{"compound": "Ru2Nb2TiN5", "space_group": "P3m1, #156", "method": "DFT (PBEsol)", "lowest zone-center optical phonon frequency (negative if imaginary) [cm⁻¹]": -176.0}
{"compound": "half-Heusler BiRhTi", "method": "DFT-LDA", "electron effective mass [mₑ]": 0.63}